{"compound": "perovskite SrZrO3:La,Na (1 La_Sr + 1 Na_Sr per 8 f.u.)", "system": "minimum-energy configuration among those sampled, fully optimized, Pm symmetry, a ≤ b ≤ c in pseudocubic notation, monodomain, clamped-cell response at 0 K", "method": "DFT-LDA", "remark": "the same calculation in r2SCAN+rVV10 missed its lab check; the cell is polar, so this may be a frozen ferroelectric's response", "lowest principal static permittivity": 29.9, "middle principal static permittivity": 32.9, "highest principal static permittivity": 36.9}
{"compound": "perovskite BaTiO3 with 2 Sr for Ba and 2 Zr for Ti in 8 formula units", "system": "one quasi-random cell, stress-free, space group Cm, pseudocubic axes a ≤ b ≤ c, single domain at 0 K and fixed strain", "method": "r2SCAN+rVV10 with PBEsol's Born charges and ε∞", "remark": "this method missed its lab check; the cell is polar, so this may be a frozen ferroelectric's response", "lowest principal static permittivity": 27.8, "middle principal static permittivity": 53.0, "highest principal static permittivity": 53.4}
{"compound": "anatase-type TiO2 with Ti-site co-doping by 2 In and 1 Mo per 16 formula units", "system": "lowest-energy config. found, stress = 0, SG C2, ideal anatase axes, a ≤ b, single domain, const. strain, T = 0 K", "method": "DFT (PBEsol)", "remark": "the same calculation in r2SCAN+rVV10 missed its lab check; functionals disagree over twofold along one direction; functionals disagree on whether it's polar; the cell is polar, so this may be a frozen ferroelectric's response", "lowest principal static permittivity": 24.8, "middle principal static permittivity": 58.8, "highest principal static permittivity": 63.3}
{"compound": "perovskite BaTiO3:Ga,Ta (1 Ga_Ti + 1 Ta_Ti per 8 f.u.)", "system": "lowest-energy configuration found, relaxed at zero stress, space group Cm, pseudocubic axes a ≤ b ≤ c, single domain, clamped, 0 K", "method": "r2SCAN+rVV10 with PBEsol's Born charges and ε∞", "remark": "this method missed its lab check; the cell is polar, so this may be a frozen ferroelectric's response", "lowest principal static permittivity": 32.1, "middle principal static permittivity": 63.4, "highest principal static permittivity": 70.7}